Computed values

Compound; Symmetry; System; Method; Result
ordered SnS0.5Se1.5; P3m1; -; B3LYP; calculated electronic band gap 1.60 eV
Mg2SnSiN4; I-4; biaxially strained by -1% in the (001) plane; GGA-PBEsol; lattice strain perpendicular to the (001) planes 1.383 %
In3Te2S; I4/mmm; at p = 3 GPa; r²SCAN; "lattice parameter a 4.235 Å; unit-cell parameter c 17.67 Å; calculated density 6.621 g/cm^3; average nearest-neighbor distance 2.832 Å; minimum first-shell distance around Te 2.975 Å; longest Te bond length in the first coordination shell 3.169 Å"
Ir2GaPb; P-6m2; on the lattice of Ir2GaSb; GGA-PBE; "average nearest-neighbor distance 2.596 Å; mean Pb-site bond distance (CN = 6) 2.709 Å"
PdNiSi; P-62m; biaxially strained by -1% in the (11-20) plane; GGA-PBE; average volume per atom 12.7 Å3/atom
skutterudite EuRu4P12; -; -; HSE; calculated electronic band gap 0.00 eV
Cs2SnBr2I4; Imm2; uniaxial strain ε = -0.8% along [001]; GGA-PBE; "energy relative to the unstrained structure 0.102 meV/atom; applied uniaxial stress (σ > 0 for tension) -0.081 GPa"
ordered Cd0.5Zn0.5Se; R3m; -; GGA-PBEsol; "calculated density 5.523 g/cm^3; average nearest-neighbor distance 2.491 Å; lattice parameter a 4.135 Å; unit-cell parameter c 20.46 Å; mean Se-site bond distance (CN = 4) 2.543 Å"
ordered CuBr0.5I0.5; Pmc21; fixed Cu2ClI cell; MS2; calculated minimum vertical band gap 1.148 eV
Hf2TiMoSi4; Pmmm; at 9 GPa; GGA-PBE; "longest Si bond length in the first coordination shell 2.977 Å; (V − V0)/V0 -5.761 %"
PdAg5Sn2; Pmm2; -; GGA-PBE; average volume per atom 18.8 Å3/atom
VN; P-6m2; on the lattice of NbN; PW91; average Fermi velocity 1.976 10⁵ m/s
zinc silicon nitride; R-3m; -; optB88-vdW; "hole eff. mass (directional harmonic avg.) 0.681 m0; Hill shear modulus 117.2 GPa; Young's modulus (Voigt–Reuss–Hill average) 297.8 GPa; C11 499.9 GPa; C12 111.5 GPa"
Fe4Co3Pd; P4/mmm; ordering with P4/mmm symmetry, 50% of pairs unlike; SevenNet-l3i5 (machine-learned potential); average volume per atom 12.0 Å3/atom
germanium(II) sulfide; -; free-standing 2D crystal, biaxial in-plane strain ε = +1.2%; GGA-PBE; calculated minimum vertical band gap 1.988 eV
rutile-type vanadium difluoride; -; biaxially strained by +0.5% in the (001) plane; r2SCAN0; largest local spin magnetic moment μ_spin 2.738 Bohr magnetons